First-principles data

- La7Ta3W4O30 [P-1, no. 2]: r2SCAN with the gap of HSE06, with independent particles largest principal value of the long-wavelength refractive index n_∞ 2.21, single-oscillator energy E_0 8.7 eV